A Zn atom (bonded to 5 O at 1.99 to 2.18 Å) in amorphous In-Ga-Zn oxide (In:Ga:Zn = 2:1:2) (defect-free, quenched sample 1) was studied in LAK on r2SCAN geometries (remark: such values missed their lab check; a learned potential made the glass), where its ⁶⁷Zn NQCC (C_Q) equals -10.2 MHz.

A Zn atom (bonded to 3 O; to 4 O without the defect; 1.85 Å from the defect) at an O vacancy (charge 0; the missing O was bonded to 4 Zn; nearest metals Zn at 1.5 Å, Zn at 1.8 Å, Zn at 2.0 Å, Zn at 2.4 Å and Zn at 3.2 Å) in amorphous In-Zn oxide (In:Zn = 1:5) was studied in LAK on r2SCAN geometries (remark: such values missed their lab check; a learned potential made the glass), where its ⁶⁷Zn NQCC (C_Q) equals 17.9 MHz.

A Zn atom (bonded to 5 O at 1.94 to 2.41 Å) in amorphous 1:3:2 indium-gallium-zinc oxide (defect-free, melt-quenched sample 2) was studied in LAK on r2SCAN geometries (remark: such values missed their lab check; a learned potential made the glass), where its ⁶⁷Zn NQCC (C_Q) equals 27.2 MHz.

A Zn atom (bonded to 4 O; 2.26 Å from the defect) at an O vacancy (charge +2; the missing O was bonded to 2 In and 2 Zn; nearest metals Zn at 1.9 Å, Zn at 2.3 Å, In at 2.3 Å, In at 3.0 Å and Zn at 3.3 Å) in reduced-density amorphous InGaZnO₄ (ρ = 4.75 g cm⁻³) was studied in LAK on r2SCAN geometries (remark: such values missed their lab check; a learned potential made the glass; the structure isn't a minimum in HSE06; includes a lasting rearrangement of the glass), where its ⁶⁷Zn NQCC (C_Q) equals 38.2 MHz.

Within HSE06 on r2SCAN geometries, a Zn atom (bonded to 4 O; to 5 O without the defect; 3.71 Å from the defect) at an O vacancy (charge +2; the missing O was bonded to 1 In and 3 Zn; nearest metals Zn at 2.1 Å, In at 2.2 Å, Zn at 2.3 Å, Zn at 2.4 Å and In at 3.4 Å) in amorphous In-Zn oxide (In:Zn = 1:3) (remark: such values missed their lab check; a learned potential made the glass; includes a lasting rearrangement of the glass) is found to have a ⁶⁷Zn NQCC (C_Q) of 21.0 MHz.

A Zn atom (bonded to 4 O; 2.97 Å from the defect) at an O vacancy (charge +2; the missing O was bonded to 4 Zn; nearest metals Zn at 2.2 Å, Zn at 2.6 Å, Zn at 3.0 Å, Ga at 3.1 Å and Zn at 3.2 Å) in a-GaZnO (Ga:Zn = 1:2) was studied in HSE06 on r2SCAN geometries (remark: such values missed their lab check; a learned potential made the glass), where its ⁶⁷Zn NQCC (C_Q) equals 38.7 MHz.

A Zn atom (neighbours O at 1.97, 1.97 and 2.03 Å; H at 1.65 Å; nearest metal In at 2.93 Å; 1.65 Å from the defect) at interstitial H (charge -1; as H on metal; nearest metals Zn at 1.6 Å, In at 1.9 Å, In at 2.9 Å, Zn at 3.1 Å and In at 3.5 Å) in amorphous In-Zn oxide (In:Zn = 5:1) was studied in r2SCAN meta-GGA (remark: such values missed their lab check; a learned potential made the glass; usually not the lowest form at this charge), where its ⁶⁷Zn NQCC (C_Q) equals 14.8 MHz and its quadrupole asymmetry parameter η equals 0.61.

Within r2SCAN meta-GGA, a Zn atom (bonded to 4 O; to 5 O without the defect; 2.54 Å from the defect) at an O vacancy (charge +2; the missing O was bonded to 2 Ga and 2 Zn; nearest metals Ga at 2.2 Å, Ga at 2.4 Å, Zn at 2.5 Å, Zn at 2.7 Å and Ga at 3.0 Å) in amorphous Ga-Zn oxide (Ga:Zn = 5:1) (remark: such values missed their lab check; a learned potential made the glass; includes a lasting rearrangement of the glass; the sign means little, as η is near 1) is found to have a ⁶⁷Zn NQCC (C_Q) of 16.7 MHz and a quadrupole asymmetry parameter η of 0.93.

Within LAK on r2SCAN geometries, a Zn atom (bonded to 4 O; 2.64 Å from the defect) at an O vacancy (charge 0; the missing O was bonded to 2 In and 2 Zn; nearest metals In at 1.4 Å, Zn at 2.2 Å, Zn at 2.6 Å, Zn at 2.6 Å and In at 2.7 Å) in amorphous 5:1:6 indium-gallium-zinc oxide (remark: such values missed their lab check; a learned potential made the glass) is found to have a ⁶⁷Zn NQCC (C_Q) of 20.2 MHz.

Within HSE06 on r2SCAN geometries, a Zn atom (bonded to 5 O; 3.87 Å from the defect) at interstitial H (charge -1; as a hydroxyl; nearest metals In at 2.6 Å, In at 2.6 Å, Ga at 2.7 Å, Zn at 2.8 Å and In at 3.1 Å) in amorphous 3:1:2 indium-gallium-zinc oxide (remark: such values missed their lab check; a learned potential made the glass; it may ionize in a larger cell; metals trap two of the electrons, and in HSE06 such forms are almost never as stable as charge +1) is found to have a ⁶⁷Zn NQCC (C_Q) of 26.8 MHz.

A Zn atom (bonded to 4 O; 3.89 Å from the defect) at an O vacancy holding two H (charge +2; as one H on metal and a hydroxyl; the missing O was bonded to 1 Ga and 3 Zn; nearest metals Ga at 1.7 Å, Zn at 2.0 Å, Zn at 2.1 Å, Zn at 2.4 Å and Ga at 3.3 Å) in amorphous 1:3:6 indium-gallium-zinc oxide was studied in LAK on r2SCAN geometries (remark: such values missed their lab check; a learned potential made the glass; includes a lasting rearrangement of the glass; the sign means little, as η is near 1), where its ⁶⁷Zn NQCC (C_Q) equals -19.7 MHz.

A Zn atom (bonded to 4 O at 1.84 to 2.18 Å) in a-GaZnO (Ga:Zn = 1:1) (defect-free, melt-quenched sample 1) was studied in LAK on r2SCAN geometries (remark: such values missed their lab check; a learned potential made the glass), where its ⁶⁷Zn NQCC (C_Q) equals 30.8 MHz.

Within r2SCAN with semicore states, a Zn atom (bonded to 5 O at 1.95 to 2.16 Å) in amorphous In-Zn oxide (In:Zn = 1:1) (defect-free, quenched sample 3) (remark: such values missed their lab check; a learned potential made the glass) is found to have a ⁶⁷Zn NQCC (C_Q) of 12.7 MHz.

A Zn atom (bonded to 4 O at 1.89 to 2.13 Å) (the lower in coupling of 2 such) in a-GaZnO (Ga:Zn = 1:5) (defect-free, melt-quenched sample 1) was studied in r2SCAN meta-GGA (remark: such values missed their lab check; a learned potential made the glass), where its ⁶⁷Zn NQCC (C_Q) equals 27.8 MHz and its quadrupole asymmetry parameter η equals 0.76.